Simulation summary

According to r2SCAN+rVV10, α-In2Se3-type monolayer In2S2Se (S-In-S-In-Se, bottom to top) (polar form with its fourfold metal at the bottom, uniform polarization reversal at fixed lattice, starting from fourfold metal below and sixfold above, s = path length over all atoms) (remark: not checked against measurements) has a height of the central anion above the average metal height at s = 0.37 Å of 0.38 Å, a height of the central anion above the average metal height at s = 0.74 Å of 0.35 Å, a height of the central anion above the average metal height at s = 1.12 Å of 0.29 Å, a height of the central anion above the average metal height at s = 1.49 Å of 0.22 Å, a height of the central anion above the average metal height at s = 1.87 Å of 0.14 Å and a height of the central anion above the average metal height at s = 2.26 Å of 0.05 Å.